Simulation summary

We ran SevenNet-l3i5 (machine-learned potential) on In4AsBi3 (R3m) and found that its elastic stiffness c44 is 10.95 GPa, its VRH Poisson's ratio is 0.381, its speed of sound (longitudinal, polycrystalline) is 2.913 km s⁻¹, its v_t (polycrystal) is 1.277 km s⁻¹ and its Θ_D (elastic) is 128.1 K.
When HfTiTe4 (P2/m) (at 4.5 GPa) is calculated with r2SCAN+rVV10, the density of electronic states g(E) within roughly 0.2 eV on either side of the Fermi level is 0.322 states/eV per atom.
We ran DFT-PBEsol on gallium orthoniobate (GaNbO4) (C2/m) (+3% biaxial strain in the (010) plane) and found that its minimum optical phonon frequency ω_min at the Γ point (imaginary modes negative) is 118.0 cm^-1.
When Cu2YBiO6 (R3) is calculated with DFT-PBEsol, the elastic stiffness c44 is 53.85 GPa, the largest single-site spin moment (m_max) is 0.257 μ_B, the VRH Poisson's ratio is 0.334, the speed of sound (longitudinal, polycrystalline) is 5.040 km s⁻¹, the v_t (polycrystal) is 2.516 km s⁻¹ and the Θ_D (elastic) is 377.1 K.
We ran DFT-PBEsol on LaY (P4/mmm) and found that its mass per unit volume is 5.765 g/cm^3, its average nearest-neighbor distance ⟨d_NN⟩ is 3.567 Å, its avg. distance from La to its 12 NNs is 3.595 Å and its avg. distance from Y to its 12 NNs is 3.595 Å.
We ran hybrid DFT (HSE06) on BaSr2Mg (Fm-3m) and found that its speed of sound (longitudinal, polycrystalline) is 2.825 km s⁻¹, its v_t (polycrystal) is 1.677 km s⁻¹ and its Θ_D (elastic) is 154.2 K.
When CdHgZn3Te5 (Imm2) is calculated with DFT-PBEsol (remark: doubtful), the static dielectric constant ε_0 is 13.9.
When CdZnSeTe (P3m1) is calculated with DFT-PBEsol (remark: without LO-TO splitting), the ω_max(Γ) is 219 cm^-1.
We ran DFT-PBEsol on Y2NBr3 (C2/m) and found that its orientationally averaged electronic relative permittivity ε_r,∞ is 4.322 and its mean long-wavelength refractive index is 2.079.
We ran DFT (r2SCAN) on BaSrFe2S6 (Fm-3m) (remark: doubtful) and found that its minimum optical phonon frequency ω_min at the Γ point (imaginary modes negative) is -110.3 cm^-1.
We ran r2SCAN+SOC on BaNi2As2 (P-3m1) and found that its density of electronic states g(E) within roughly 0.2 eV on either side of the Fermi level is 0.581 states/eV per atom.
We ran GFN1-xTB (tight binding) on SnGe4 (Imma) (+1.2% biaxial strain in the (100) plane) and found that its total energy per atom referenced to zero strain is 2.243 meV atom⁻¹ and its average in-plane stress (σ_xx + σ_yy)/2 (tensile > 0) is 1.089 GPa.
When TiZnIn2 (P4/mmm) (on the lattice of ScZnIn2) is calculated with rMS-RPBEl, the density of electronic states g(E) within roughly 0.2 eV on either side of the Fermi level is 0.401 states/eV per atom.
When CdZnTe2 (Pmm2) (-2% biaxial strain in the (001) plane) is calculated with DFT (r2SCAN), the minimum optical phonon frequency ω_min at the Γ point (imaginary modes negative) is 26.80 cm^-1.
We ran DFT (r2SCAN) on Nb8Ni3Ru (C2/m) (-2% biaxial strain in the (001) plane) (remark: without LO-TO splitting) and found that its ω_max(Γ) is 266 cm^-1.
When Tl2Ga2S3Se (Cm) is calculated with DFT-PBEsol (remark: doubtful: it includes the strain energy of another functional's geometry), the ΔH_f is -0.55 eV per atom.
We ran r2SCAN+D3(BJ) on Li2Ag2SeS (Pm) (remark: doubtful) and found that its orientationally averaged electronic relative permittivity ε_r,∞ is 5.933 and its mean long-wavelength refractive index is 2.436.
We ran DFT (LDA) on Y2SiS (P4/mmm) and found that its minimum optical phonon frequency ω_min at the Γ point (imaginary modes negative) is 112.6 cm^-1.
We ran PET-MAD-S 1.6 (machine-learned potential) on Si5C4Ge (I-4m2) and found that its elastic stiffness c44 is 108.0 GPa, its VRH Poisson's ratio is 0.257, its estimated Vickers hardness (empirical correlation) is 15.90 GPa, its speed of sound (longitudinal, polycrystalline) is 9.419 km s⁻¹, its v_t (polycrystal) is 5.387 km s⁻¹ and its Θ_D (elastic) is 779.5 K.
We ran GFN1-xTB (tight binding) on Rh7Ga (Fm-3m) (+0.8% uniaxial strain along [001]) and found that its total energy per atom referenced to zero strain is 0.648 meV atom⁻¹ and its uniaxial stress (+ tensile, − compressive) is 1.433 GPa.
We ran DFT (r2SCAN) on Rb2SeCl6 (Fm-3m) and found that its ΔH_f is -1.33 eV per atom.
When LaRh2Si2N (I4/mmm) is calculated with PET-OMAD-S (machine-learned potential), the bulk modulus is 172 GPa.
When Ba10MgCd (I4/mmm) is calculated with DFT (r2SCAN), the minimum optical phonon frequency ω_min at the Γ point (imaginary modes negative) is 22.53 cm^-1.
When orthorhombic bismuth trisulfide is calculated with HSE06+D3 (remark: doubtful: the k-points may have missed a band edge, or a crossing of bands), the calculated direct gap E_g,dir is 2.144 eV. Measurements on Bi2S3 (Pnma) find a smallest direct gap of 1.7 eV (electrodeposited film).